compound	symmetry	method	bulk modulus [GPa]
NiCo₃	Fm3̄m	r2SCAN	208
VSrNaO₄	Cmcm	r2SCAN	69